Crystal; Space group; System; Functional; WF [eV]
Au5Cu; P-62m; (10-10) surface, film 8.5 angstroms in thickness; DFT (PBEsol); 5.11
MnAl3; -; (100)-oriented film, ca. 9 Å thick, outermost aluminum exchanged for indium; DFT (PBEsol); 4.11
TiTaMn; -; (110) film, about 11 Å thick; OFR2; 4.46
Li2CdSb; -; (110) film, about 7 Å thick, with Zn for the outermost Cd; DFT (PBEsol); 3.91